Simulation summary

Pt₁₂AgSb₃ (P4/mmm, tetragonal); DFT-r2SCAN; interband ε2 averaged over 800–2500 nm 35
Y₂GaSi₂ (P4/mbm, tetragonal); DFT-r2SCAN; interband ε2 averaged over 800–2500 nm 28
LaAu2Ge2 (I4/mmm); DFT-r2SCAN; interband ε2 averaged over 800–2500 nm 25
CaLaY₂Bi₄ (P2/m, monoclinic); r²SCAN+rVV10; interband ε2 averaged over 800–2500 nm 15
Au₈Zn₃Ga₂ (Cmmm, orthorhombic); DFT-r2SCAN; interband ε2 averaged over 800–2500 nm 54
AgAu6Zn5 (Cmmm); DFT-r2SCAN; interband ε2 averaged over 800–2500 nm 25
Ag₁₂Au₃In (P4/mmm, tetragonal); DFT-r2SCAN; interband ε2 averaged over 800–2500 nm 26
Pd₂Pt₄Cu₃ (P3m1, trigonal); DFT-r2SCAN; interband ε2 averaged over 800–2500 nm 43